Q: What does HSE06+D3 give for ScInCl₆ (C2, no. 5)?
A: The theoretical smallest valence-to-conduction band gap at the same k-point is 4.966 eV, the G_VRH is 6.37 GPa, the Young's modulus (Voigt–Reuss–Hill average) is 16.47 GPa and the ν (Hill average) is 0.293.

Q: What does r2SCAN give for MnCuSrGe₂ (F222, no. 22) (F222 atomic arrangement) (remark: not the ground state; doubtful)?
A: The formation energy from the elements is -0.44 eV per atom.

Q: What does LC-ωPBE give for Zn₄MgSe₄Te (Imm2, no. 44) ((001) plane strained biaxially by -3.6%) (remark: doubtful: the k-mesh, or the interpolation on it, may be too coarse)?
A: The theoretical band gap is 8.37 eV.

Task: estimate the SevenNet-0 (machine-learned potential) result for Ir₄SiGe (Pmn2₁, no. 31) (remark: doubtful: it relaxed to a cell whose proportions differ from the given one's by over 8%).
Answer: G_VRH 28.63 GPa, Young's modulus (Voigt–Reuss–Hill average) 81.93 GPa, ν (Hill average) 0.431, polycrystalline longitudinal elastic wave velocity vl 3.779 km/s, S-wave velocity of the polycrystalline material 1.318 km/s and Debye characteristic temperature from elastic data 182.5 K

Q: What does SCAN+rVV10 give for In4AlP3Sb2 (Imm2) (at 4 GPa)?
A: The theoretical band gap is 0.48 eV.

Task: estimate the HSE06 result for Al₄CoNb₂ (Cm, no. 8) (magnetic moments reversed on every other (001) plane).
Answer: electronic density of states near the Fermi level (within about 0.4 eV) 0.244 states/eV per atom and maximum site-projected spin moment 1.844 μB

Q: What does PET-OMat-S (machine-learned potential) give for Ag₃CoTi₄ (P4/mmm, no. 123)?
A: The lowest optical-branch frequency at the BZ center (negative for an imaginary mode) is 49.72 cm^-1.

Task: estimate the PBEsol result for Cd₂Pb₄TeSSe₄ (C2, no. 5) (ε_biax = +1.6% in the (100) plane, all other strains zero) (remark: doubtful: the gap is so narrow that the bands may be inverted).
Answer: average electron effective mass 0.17 mₑ

Task: estimate the PBEsol result for Fe14AlSn (Cmmm) (-2% biaxial strain in the (010) plane).
Answer: electronic density of states near the Fermi level (within about 0.4 eV) 0.979 states/eV per atom, spin polarization near EF 3.72 %, maximum site-projected spin moment 2.280 μB, strain energy per atom 10.39 meV/atom and mean in-plane normal stress in the tension-positive convention -7.241 GPa

Task: estimate the HSE06 result for GaZn₂AgS₄ (Ama2, no. 40).
Answer: energy relative to the I-42m ordering 42.92 meV/atom

Task: estimate the PBEsol result for Al₄InPSb₄ (I-4, no. 82).
Answer: average electron effective mass 0.31 mₑ

Q: What does PBEsol give for SnCoNa₂Se₄ (I-4, no. 82) (remark: doubtful)?
A: The average electron effective mass is 1.21 mₑ.